Simulation summary

cubic GeS (space group Fm3̄m) by PW91 -> Voigt–Reuss–Hill shear modulus 48.43 GPa, Hill Young's modulus EH 116.4 GPa, elastic stiffness c11 171.1 GPa, elastic stiffness c12 12.01 GPa, elastic stiffness c44 34.35 GPa, Voigt-Reuss-Hill Poisson ratio ν_VRH 0.202